Compound, Symmetry, Theory, Permittivity at 633 nm (ε1), Permittivity at 633 nm (ε2)
Y-Mg-In compound Y2MgIn, #123, r2SCAN, -1.8, 19
Sr-Au-In compound Sr2AuIn7, #115, r2SCAN, -4.7, 26
MgRh3Al2, P-3m1, r2SCAN, -2.5, 18
Mg-Zr-Cu compound MgZr2Cu2, #127, r2SCAN, -3.6, 20
SrSb3 (strontium antimonide), #12, r2SCAN+rVV10, 18, 18
InTi4AsN2, #187, r2SCAN, 1.1, 21
La-Mg-Ir compound La4Mg3Ir2, #10, r2SCAN, -3.1, 18
Zr2NbSi2 (zirconium niobium silicide), #127, r2SCAN, 2.6, 18
LaNiP (lanthanum nickel phosphide), #109, r2SCAN, 4.5, 17
Cr-Rh-Zn compound CrRh2Zn, #225, r2SCAN, -1.9, 33
SrZn2GaSi (strontium zinc gallium silicide), #44, r2SCAN, 13, 18
Ba-Ag-In compound Ba3Ag2In9, #71, r2SCAN, -5.2, 26
Ba3CaCu, Pm-3m, r2SCAN, -8.0, 6.1
Sc3Ir4P4 (scandium iridium phosphide), #71, r2SCAN, 8.8, 13
Cu3Ag, P-1, r2SCAN, -11, 6.3
TbB2 (terbium diboride), #191, r2SCAN, 3.0, 7.6